{"compound": "copper dialuminide (CuAl2)", "space_group": "I4/mcm", "system": "γ-line for a rigid shift of 1/2[1-11] on the (011) plane, d = 1.19 Å between the atomic planes on either side of the cut", "method": "RPBE on r2SCAN geometries", "remark": "not checked against measurements", "unstable stacking fault energy (relaxed only along the normal) [mJ/m²]": 792}
{"compound": "elemental tin (Sn)", "space_group": "I41/amd", "system": "slip along [001] on the (010) plane", "method": "LDA on r2SCAN geometries", "remark": "not checked against measurements", "unstable stacking fault energy (relaxed only along the normal) [mJ/m²]": 244}
{"compound": "GaP", "space_group": "F-43m", "system": "slip by 1/6[11-2] on (111), in the glide set, with 2×10²⁰ free holes per cm³", "method": "DFT (r2SCAN)", "remark": "not checked against measurements", "unstable stacking fault energy (relaxed only along the normal) [mJ/m²]": 1360, "fraction of the slip at the energy's maximum (relaxed only along the normal)": 0.5, "greatest restoring stress (relaxed only along the normal) [GPa]": 19.70, "fault energy after the whole slip (relaxed only along the normal) [mJ/m²]": 45.8}
{"compound": "palladium monosilicide (PdSi)", "space_group": "Pnma", "system": "slip along [001] on the (010) plane, cut between planes with d = 1.72 Å, axes chosen so that c > a > b", "method": "PBEsol on r2SCAN geometries", "remark": "not checked against measurements", "unstable stacking fault energy (relaxed only along the normal) [mJ/m²]": 1360}
{"compound": "scandium (Sc)", "space_group": "P63/mmc", "system": "γ-line for a rigid shift of 1/3[2-1-10] on the (0001) plane", "method": "LDA on r2SCAN geometries", "remark": "not checked against measurements", "unstable stacking fault energy (also relaxed sideways) [mJ/m²]": 232}
{"compound": "IrAl", "space_group": "Pm-3m", "system": "γ-line for a rigid shift of 1/2[1-11] on the (110) plane, ε_zz = −3% (z ∥ plane normal), enthalpy at the corresponding fixed σ_zz", "method": "RPBE on r2SCAN geometries", "remark": "not checked against measurements; the energy rises all the way to the end", "unstable stacking fault energy (relaxed only along the normal) [mJ/m²]": 1696}
{"compound": "vanadium disilicide (VSi2)", "space_group": "P6222", "system": "γ-line for a rigid shift of 1/3[11-20] on the (0001) plane, d = 2.11 Å between the atomic planes on either side of the cut", "method": "LDA on r2SCAN geometries", "remark": "not checked against measurements", "unstable stacking fault energy (relaxed only along the normal) [mJ/m²]": 2251}
{"compound": "Re", "space_group": "P63/mmc", "system": "slip by 1/3[-1-123] on (11-22)", "method": "LDA on r2SCAN geometries", "remark": "not checked against measurements", "unstable stacking fault energy (also relaxed sideways) [mJ/m²]": 2305}
{"compound": "nickel disilicide (NiSi2)", "space_group": "Fm-3m", "system": "γ-line for a rigid shift of 1/2[1-10] on the (111) plane, interlayer gap 1.52 Å at the cut, equibiaxial compressive strain of 2% within the slip plane", "method": "RPBE on r2SCAN geometries", "remark": "not checked against measurements", "unstable stacking fault energy (relaxed only along the normal) [mJ/m²]": 885}
{"compound": "tin(IV) oxide (SnO2)", "space_group": "P42/mnm", "system": "slip along [001] on the (010) plane, d = 0.92 Å between the atomic planes on either side of the cut", "method": "HSE06 on r2SCAN geometries", "remark": "not checked against measurements", "unstable stacking fault energy (relaxed only along the normal) [mJ/m²]": 3387}
{"compound": "SiC", "space_group": "P63mc", "system": "slip by 1/3[-1100] on (0001), 4H polytype, in the glide set, with 2×10²⁰ free holes per cm³", "method": "PBEsol on r2SCAN geometries", "remark": "not checked against measurements", "unstable stacking fault energy (relaxed only along the normal) [mJ/m²]": 2878, "fault energy after the whole slip (relaxed only along the normal) [mJ/m²]": 17.2}
{"compound": "ZnS", "space_group": "F-43m", "system": "slip by 1/6[11-2] on (111), in the glide set, under 2% compressive biaxial strain in the plane", "method": "DFT (r2SCAN)", "remark": "not checked against measurements", "unstable stacking fault energy (relaxed only along the normal) [mJ/m²]": 848, "fraction of the slip at the energy's maximum (relaxed only along the normal)": 0.5, "greatest restoring stress (relaxed only along the normal) [GPa]": 13.17, "fault energy after the whole slip (relaxed only along the normal) [mJ/m²]": 7.0}